Formula & Space group & Functional & Remark & Resistivity at 300 K [μΩ cm] \\
\hline
ordered Mo$_{0.375}$W$_{0.625}$ & Pmm2 & DFT-PBEsol & - & 16.5 \\
YCu$_{3}$Si$_{2}$ & Cmmm & DFT-PBEsol & - & 13.6 \\
ZrNiCuAl & P-3m1 & DFT-PBEsol & - & 30.3 \\
BaAu$_{2}$InSn & I$\bar{4}$m2 & DFT-PBEsol & - & 22.4 \\
Ti$_{6}$PtIn & Pm$\bar{3}$ & DFT-r2SCAN & - & 70.7 \\
MoPd$_{3}$ & P6$_{3}$/mmc & DFT-PBEsol & - & 18.4 \\
ZrTi2C & Cmmm & DFT-r2SCAN & - & 30.5 \\
Sc$_{3}$Sb$_{2}$S & P$\bar{3}$m1 & DFT-PBEsol & - & 37.9 \\
Sc$_{2}$Cu$_{2}$GeSn & P3m1 & DFT-r2SCAN & doubtful & 25.0 \\
LaPdP & P$\bar{6}$m2 & DFT-PBEsol & - & 53.5 \\
TiTaWMo & Cmm2 & DFT-PBEsol & - & 16.9 \\
ordered Ba$_{0.75}$Sr$_{0.25}$ & P$\bar{6}$m2 & DFT-PBEsol & doubtful & 109.2 \\